Simulation summary

HfZrO4 in Pc, pair made of a N-for-O substitution and an O-site vacancy (N(O)–V(O)), polar orthorhombic phase, Hf and Zr in alternate (001) planes, charge +1, on the O site with 2 Hf at 2.04 to 2.13 Å and 1 Zr at 2.17 Å and the O site with 2 Hf at 2.13 to 2.25 Å and 2 Zr at 2.13 to 2.26 Å, atom: O with 2 Hf at 2.04 to 2.15 Å and 2 Zr at 2.20 to 2.33 Å, 4.3 Å from the defect by DFT-r2SCAN -> Bader charge of O (ground state) -1.31 e, change in the Bader charge of O (from the perfect crystal) 0.03 e
amorphous Ga2O3, O atom (bonded to 2 Ga; 1.97 Å from the defect) at interstitial H (charge +1; as a hydroxyl; nearest metals Ga at 2.4 Å, Ga at 2.5 Å, Ga at 2.8 Å, Ga at 3.3 Å and Ga at 3.3 Å) by HSE06 on r2SCAN geometries (remark: such values missed their lab check; a learned potential made the glass; includes a lasting rearrangement of the glass) -> quadrupole coupling C_Q of ¹⁷O -6.99 MHz
bare (001) surface of monoclinic HfO2, N atom (bonded to 2 H and C, and to Hf of the surface; donating an H bond to O) of intact adsorbed aniline, areal coverage of 0.95 per square nanometer by PBEsol ΔSCF on r2SCAN+rVV10 geometries (remark: its lab check passed, but had no case like this; the surface is metastable, as it has a lower form) -> core-level N 1s binding energy (from the vacuum level of the adsorbate-free surface, calibrated to one measured line) 405.73 eV
gas-phase dissociation SnCl2(NHMe2) → SnCl(NHMe2) + Cl by ωB97M-V//ωB97X-D3(BJ) (remark: not checked against measurements) -> bond dissociation energy at 0 K 4.19 eV
Q³ α-cristobalite SiO2(101) surface (4.9 SiOH nm⁻²), band of the bend of OH bonded to Si (mixed with the Si-O stretch of OH bonded to Si; motion of the slab's own bonds; the higher in wavenumber of 2 such; 4 modes per cell) at the reacting site before the step O-H* + SiPh(OMe)3 → O-SiPh(OMe)2* + MeOH, lateral cell size 1.6 nm² by r2SCAN+rVV10 (remark: such values missed their lab check in r2SCAN+rVV10) -> harmonic wavenumber of the band's lowest mode 950 cm-1, harmonic wavenumber of the band's highest mode 983 cm-1, harmonic wavenumber (as seen by a field normal to the surface) 951 cm-1, harmonic wavenumber (as seen by a field parallel to the surface) 962 cm-1
(10-14)-oriented NiCl2 surface, reaction Ni* + 2 Cl* + 2 Hdmae(g) → Ni vacancy + Ni(dmae)2(g) + 2 HCl(g) (dmae = 2-dimethylaminoethoxide) at a top Ni atom (originally bonded to 5 Cl), lateral cell area of 1.44 nm² by RPBE//r2SCAN+rVV10 (remark: r2SCAN+rVV10 missed its lab check on which materials etch; another spin state is close in energy) -> overall reaction energy per atom removed 1.76 eV
LuNiGa4 in Cmcm, structure optimized with r2SCAN, axes chosen so that b > c > a by DFT-HSE06 -> product ρλ of resistivity and mean free path (constant mean free path, along a) 11.6 ×10⁻¹⁶ Ω m², product ρλ of resistivity and mean free path (constant mean free path, along b) 27.2 ×10⁻¹⁶ Ω m², product ρλ of resistivity and mean free path (constant mean free path, along c) 15.7 ×10⁻¹⁶ Ω m², product ρλ of resistivity and mean free path (constant mean free path, from the conductivity's mean over directions) 16.1 ×10⁻¹⁶ Ω m²
silicon ad-atom on a single freestanding sheet of 2H-phase WSe2 by dielectric-dependent range-separated hybrid r2SCAN (remark: a charge is only barely stable; such values missed their lab check) -> transition level above valence band (0/-1) 2.57 eV, transition level below conduction band (0/-1) 0.01 eV, transition level relative to the vacuum level (0/-1) -3.20 eV
gaseous Ru(NH3)⁺, cation of: ammineruthenium by ωB97M-V//ωB97X-D3(BJ) -> ground-state spin multiplicity 4
Yb-substituted m-phase ZrO2 (P21/c) with an Yb cation fraction of 6.25% and a compensating O-vacancy fraction of 1.56%, 0 GPa, Zr30Yb2O63 quasirandom supercell, single configuration by DFT-HSE06 -> mean static permittivity (at fixed strain) 19.0, lowest principal static permittivity (at fixed strain) 16.2, middle principal static permittivity (at fixed strain) 19.7, highest principal static permittivity (at fixed strain) 21.1
adsorbed SiF3I on the Mo–Si-terminated t-MoSi2(110) surface (t = tetragonal) by rev-vdW-DF2 (remark: this method missed its lab check) -> adsorption energy (negative if bound) -0.80 eV, formation energy (against HF(g), SiH4(g), HI(g) and H2(g)) -5.22 eV
Zn-doped rocksalt Al0.67Sc0.33N with 12.5% cation substitution and charge-compensating vacancies on 4.17% of the nitrogen sites, 0 GPa, Al26Sc16Zn6N46 quasirandom supercell, single configuration by DFT-PBEsol (remark: the same calculation in r2SCAN+rVV10 missed its lab check) -> energy relative to the wurtzite phase 17.5 meV per formula unit
amorphous In-Ga-Zn oxide (In:Ga:Zn = 3:1:2), O atom (bonded to 3 In and 1 Ga; to 2 In and 1 Ga without the defect; 2.89 Å from the defect) at an O vacancy (charge 0; the missing O was bonded to 2 In and 2 Zn; nearest metals Zn at 1.7 Å, In at 2.0 Å, Zn at 2.3 Å, In at 2.5 Å and In at 3.2 Å) by DFT-r2SCAN (remark: not checked against measurements; a learned potential made the glass; it may ionize in a larger cell; with the core hole its sign may differ) -> initial-state O 1s binding-energy shift (relative to its element's mean in the defect-free film) 0.14 eV, initial-state O 1s binding-energy shift (relative to the same atom without the defect) 0.16 eV
the gas-phase dissociation SnF2(OH)2 → SnF2(OH) + OH by ωB97M-V//ωB97X-D3(BJ) (remark: not checked against measurements) -> bond dissociation energy at 0 K 3.66 eV
gaseous tantalum pentaiodide (TaI5), I atom (bonded to Ta; I-Ta 2.71 Å; one of 2 alike), isolated molecule by PBEsol ΔSCF on r2SCAN+rVV10 geometries (remark: its lab check passed, but lacked some of these elements) -> core-level I 3d5/2 binding energy (from the vacuum level, calibrated to one measured line) 625.71 eV, core-level I 3d5/2 binding-energy shift (relative to I bonded to H in gaseous HI) -1.85 eV
decomposition of SiCl2SiCl3* into SiCl3* + SiCl2* on the Si-terminated (021) facet of TiSi2 in the C49 structure (cell axes a < c < b) by optB88-vdW//rev-vdW-DF2 (remark: the same calculation in rev-vdW-DF2 missed its lab check) -> activation barrier from the adsorbed reactant 0.65 eV
aqueous species SiF3–OSi(OH)F2, unreacted, with the bond to be attacked shown as a dash by ωB97M-V/SMD//B3LYP-D4 -> Si-O Wiberg bond order (bond to the leaving group) 0.75, intrinsic atomic orbital charge on the central Si 2.18 e, intrinsic atomic orbital charge on the leaving O -1.03 e, HOMO energy -12.873 eV, LUMO energy (may be a diffuse state) 0.439 eV
RuAl in Pm-3m, argon trapped by the ruthenium vacancy, 8 Al and 6 Ru around Ar, counting the energy to form the vacancy, Ar dissolved from its own gas, removed Ru placed in a pure Ru reservoir by r2SCAN+rVV10 on rescaled r2SCAN geometries (remark: not checked against measurements) -> solution energy (without zero-point energy) 7.38 eV, solution energy (with zero-point energy from r2SCAN) 7.41 eV
polar dissociation of an isolated SiCl(NH2) molecule to SiCl⁺ and NH2⁻ by electron impact by B2GP-PLYP-D3(BJ)//ωB97X-D3(BJ) (remark: not checked against measurements) -> thermochemical threshold energy at 0 K 11.09 eV
the reaction Ru(chd)(CO)3* → Ru(chd)(CO)2* + CO* on Ru(0001) precovered with 7.5 NH per nm², 1.59 nm² cell, chd: 1,3-cyclohexadiene by harmonic transition-state theory on RPBE//rev-vdW-DF2 (remark: may be too fast, as any rise to the separated fragments isn't counted; the reactant is unbound in this method, so this means little) -> log10 of the forward rate constant in s⁻¹ (200 °C) 12.7, log10 of the forward rate constant in s⁻¹ (300 °C) 12.7, log10 of the forward rate constant in s⁻¹ (400 °C) 12.7
polar o-Hf0.5Zr0.5O2 co-doped with cation-site Ga (6.25%) and anion-site F (3.12%), no applied stress, one quasirandom Hf15Zr15Ga2O62F2 supercell, single-domain homogeneous reversal, Pbcm-mediated, O crossing from one side of the cation planes to the other by DFT-PBEsol (remark: not checked against measurements) -> switching barrier 136.8 meV per formula unit, energy of the reversed state relative to the start, with the dopants left in place -0.4 meV per formula unit, spontaneous polarization (half the charge switched along c) 70.1 μC/cm²
ZrC in Fm-3m, Cu-for-C substitution (Cu(C)) by DFT-r2SCAN -> Bader charge of Cu -0.96 e, magnetic moment of Cu 0.0 μB, relaxation volume 10.0 Å³, shortest Cu-Zr distance 2.54 Å
clean TiN(100) surface, reaction [C6H4N3]* + Ru(EtCp)2 → EtCp* + [C6H4N3]Ru(EtCp)* (Ru(EtCp)2 = bis(ethylcyclopentadienyl)ruthenium) at a full inhibitor layer of benzotriazole (bound by benzotriazole → C6H4N3* + ½ H2; 5.0 per nm²), less one molecule per cell,, 1.78 nm² supercell, gas pressure 10 Pa by transition-state theory on r2SCAN+rVV10 (remark: not checked against measurements; from a constrained structure, not a true saddle; the final products' energy is unknown; with estimated vibrations) -> log10 of the net rate per site in s⁻¹, ignoring competing reactions (150 °C) -103.7, log10 of the net rate per site in s⁻¹, ignoring competing reactions (250 °C) -84.1, log10 of the net rate per site in s⁻¹, ignoring competing reactions (350 °C) -70.7
clean W(100), one impact of a neutral 25 eV He atom, normal incidence, impact parameters 0.77 Å to top-layer W and 1.23 Å to W at depth 1.5 Å, slab at 0 K, depth measured from the topmost host atom, positive inward by r2SCAN molecular dynamics (remark: one trajectory, not a mean) -> kinetic energy of the projectile (at 0.4 fs) 24.97 eV, kinetic energy of the projectile (at 2.2 fs) 24.88 eV, kinetic energy of the projectile (at 4.1 fs) 24.67 eV, kinetic energy of the projectile (at 6 fs) 23.77 eV, kinetic energy of the projectile (at 8.1 fs) 14.14 eV, kinetic energy of the projectile (at 10.4 fs) 17.71 eV